{"formula": "bare W(110) vs. amorphous Si3N4, NH2 and NH densities 4.3 and 4.3 nm⁻²", "case": "initial uptake of Mo(CO)6 after the inhibitor thiophene (100 Pa; a full layer wherever it stays), p_precursor = 10 Pa", "xc": "transition-state theory on optB88-vdW//r2SCAN+rVV10 (no better than guessing on published processes)", "remark": "r2SCAN+rVV10 missed its lab check on sticking probabilities; first steps on ideal surfaces, not a film's selectivity; one patch of a glass that a learned potential made; the slab has a lower form; this approach missed its lab check on selectivity; uptake on W(110) is rough", "log10 of the uptake selectivity for W(110) over Si3N4 (ratio of rates) at 150 °C": 2.8, "log10 of the uptake selectivity for W(110) over Si3N4 (ratio of rates) at 250 °C": 1.9, "log10 of the uptake selectivity for W(110) over Si3N4 (ratio of rates) at 350 °C": 1.3}